Task: estimate the r²SCAN result for KMo₂F₇ (C2, no. 5).
Answer: magnetization M 0.00 μ_B/atom